First-principles data

LaY<sub>3</sub>Sc<sub>4</sub>Pt<sub>8</sub> (I4/mmm) / r²SCAN (remark: doubtful) / excess enthalpy over a mechanical mixture of P4/mmm YScPt<sub>2</sub> and P4/mmm LaScPt<sub>2</sub>: 6.534 meV/atom